r2SCAN on HSE06 geometries predicts that a substitutional C impurity at the B site adjacent to a N vacancy defect in hexagonal BN (at the measured lattice, charge +1, spin 1/2, about C2v symmetry, nucleus: B with 3 N at 1.42 to 1.48 Å, 2.42 Å from the atom with the most spin, mean of 2 alike) has a C_Q(¹¹B) of 3.65 MHz and a site spin magnetisation (Voronoi-cell integration) of 0.027 electrons.